HSE06 run on orthorhombic Cs2SnBr2Cl2I2 (space group Fmmm) finished: excess enthalpy over a mechanical mixture of I4/mmm Cs2SnBr4I2 and I4/mmm Cs2SnCl4I2 = 1.879 meV atom⁻¹